First-principles data

Formula  System  Functional  Remark  Result
a-WO3  reaction W-O + HCl → W-Cl + H-O of one molecule with one W-O bond, representative 1.69 Å W–O bond, attacked W with 5 O neighbours, leaving O with 1 W neighbours  transition-state theory on r2SCAN+rVV10  not checked against measurements; a learned potential made the glass; its cells are open ones, with large voids; may be several orders of magnitude too high; the search is unsure in glasses with a metal; the attacked bond doesn't fully break; no tunnelling or back reaction  log10 of the rate constant in s⁻¹ (once the molecule is beside the bond, 25 °C) 4.9; log10 of the rate per bond in s⁻¹ (in equilibrium with the gas at 1 bar, 25 °C) -3.4
inward migration of P at the Si-terminated t-MoSi2(112) surface  P coverage 1.2 atoms/nm², from the most stable surface site to the most stable subsurface site up to 2.15 Å deep  r2SCAN+rVV10 + harmonic transition-state theory on rescaled rev-vdW-DF2 geometries and vibrations  not checked against measurements; the saddle leads to a state with a displaced host atom  log10 of the rate constant in s⁻¹ (200 °C) -39.5; log10 of the rate constant in s⁻¹ (300 °C) -30.4; log10 of the rate constant in s⁻¹ (400 °C) -23.9